Calculations on Zn on a lattice site in C (Fd-3m, No. 227) (charge +1, 3 unpaired electrons) with PBEsol (partly with r2SCAN force constants) + T-matrix (remark: not checked against measurements; leaves out scattering by the defect's spin or reorientation; from a small supercell, whose images affect the defect strongly) yield a resonant phonon-scattering frequency of 6.9 THz. With PBEsol on r2SCAN+rVV10 geometries, we obtain for a vacuum-separated ZrO2 (211) slab containing 5 cation planes and constructed from the antipolar orthorhombic structure (space group Pbca) (indexed on a 10.1 × 5.3 × 5.1 Å cell, at +1.5% biaxial strain, bare) (remark: not checked against measurements) a surface energy (mean of both faces, relative to the equally strained crystal) of 1.25 J/m2, an energy relative to the bulk monoclinic (P21/c) phase without strain of 430.7 meV per cation, an energy of the equally strained crystal that it was cut from relative to the bulk monoclinic (P21/c) phase without strain of 63.7 meV per cation and a magnitude of the difference between its faces' vacuum levels of 0.00 eV. With PBEsol on HSE06 geometries, we obtain for the complex formed by Li incorporated on the Zn sublattice and N incorporated on the O sublattice in indium gallium zinc oxide (InGaZnO4) (P2/m, No. 10) (Ga and Zn ordered in rows, charge +1, spin 1/2, on the O site with 2 Ga and 2 Zn at a mean 2.03 Å, about C1 symmetry, nucleus: N with 1 O at 1.35 Å and 2 Ga at 1.90 to 2.10 Å, part of the defect and with the most spin) (remark: this charge is never the stable one) an isotropic ¹⁴N hyperfine coupling a of 13.7 MHz, an axial ¹⁴N hyperfine coupling b (A∥ = a + 2b) of 23.6 MHz, a quadrupole coupling eQVzz/h of ¹⁴N of -4.15 MHz and a net spin on the atom (in its Voronoi cell) of 0.456 electrons. Calculations on bis(ethylcyclopentadienyl)ruthenium adsorbed on a full inhibitor layer of butylphosphonic acid (bound by BuPO3H2 → PC4H10O3* + ½ H2; 5.9 per nm²), less one molecule per cell, on clean Mo(110) (1.54 nm² cell) with transition-state theory on optB88-vdW//r2SCAN+rVV10 (remark: not checked against measurements; the reference layer relaxed to a lower form; with estimated vibrations) yield a Arrhenius activation energy of molecular desorption (250 °C) of 0.75 eV, a log10 of the rate constant of molecular desorption in s⁻¹ (150 °C) of 9.3, a log10 of the rate constant of molecular desorption in s⁻¹ (250 °C) of 11.1 and a log10 of the rate constant of molecular desorption in s⁻¹ (350 °C) of 12.2. With B2GP-PLYP-D3(BJ)//ωB97X-D3(BJ), we obtain for ion-pair production in the gas phase (e + AlH(PH3) → Al(PH3)⁺ + H⁻ + e) (remark: not checked against measurements) a thermochemical threshold energy at 0 K of 7.70 eV. Calculations on WZ GaN(0001) between (0001)-oriented hafnium plates with no voltage across them (8 cation planes thick, hcp Hf strained to fit the film, single domain) with r2SCAN+rVV10 (remark: not checked against measurements; an interface reacted) yield an out-of-plane electric field in the film (negative if it opposes the polarization) of 7.0 MV/cm. With PBEsol ΔSCF on r2SCAN+rVV10 geometries, we obtain for a C atom (in C4H10OSi; bonded to 2 H, C and Si) of the adsorbed product of the step O-H* + O-Si(nPr)(OMe)2* → (O)2Si(nPr)(OMe)* + MeOH (earlier: Si(nPr)(OMe)3 binds at O-H and loses OMe as MeOH) on am-SiO2 with a surface OH concentration of 4.1 per nm² (coverage 0.69 per nm²) (remark: its lab check passed, but had no case like this; one small patch, and a learned potential made the glass; the surface is metastable, as it has a lower form; the product may have lower forms) a core-level C 1s binding energy (from the vacuum level of the adsorbate-free surface, calibrated to one measured line) of 290.28 eV. Calculations on Sn incorporated on the Ga sublattice in gallium phosphide (GaP) (with the pure elements as reservoirs) with HSE (remark: not checked against measurements) yield a formation energy with Fermi level in mid gap of 1.42 eV, a most stable charge with Fermi level in mid gap of 1 e, a formation energy with Fermi level at valence band top (charge +1) of 0.29 eV and a formation energy with Fermi level at valence band top (charge 0) of 2.46 eV.